Computed values

Q: What does rVV10 give for ordered ZrS0.5Se0.5Te [P3m1, #156] (uniaxial strain ε = +0.8% along [11-20])?
A: The electronic DOS in a window of about ±0.2 eV centered on the Fermi energy is 0.498 states/eV per atom, the E_strain is 0.289 meV per atom and the stress along the uniaxial loading direction (positive for tension) is 0.405 GPa.

Q: What does DFT (r2SCAN) give for MgTi2C [P63/mmc]?
A: The electronic DOS in a window of about ±0.2 eV centered on the Fermi energy is 0.678 states/eV per atom.

Task: estimate the MS2 result for Sn4PbSi3 [R3m, #160] (lattice parameters set to Sn4GeSi3 values).
Answer: electronic DOS in a window of about ±0.2 eV centered on the Fermi energy 0.165 states/eV per atom

Q: What does DFT (LDA) give for Nb2VSi2 [P4/mbm, #127]?
A: The electronic DOS in a window of about ±0.2 eV centered on the Fermi energy is 0.782 states/eV per atom.

Q: What does DFT (LDA) give for PbSi6C [P3m1, #156]?
A: The electronic DOS in a window of about ±0.2 eV centered on the Fermi energy is 0.235 states/eV per atom.

Task: estimate the HSE12 result for Ti4AlC2Se [P-6m2, #187].
Answer: electronic DOS in a window of about ±0.2 eV centered on the Fermi energy 0.153 states/eV per atom

Q: What does hybrid DFT (HSE06) give for Zn2ZrN2 [P-3m1, #164] (lattice parameters set to Mg2ZrN2 values)?
A: The electronic DOS in a window of about ±0.2 eV centered on the Fermi energy is 0.083 states/eV per atom.

Task: estimate the revTPSS result for V4CN [C2/m, #12] (lattice parameters set to Ta4CN values).
Answer: electronic DOS in a window of about ±0.2 eV centered on the Fermi energy 0.785 states/eV per atom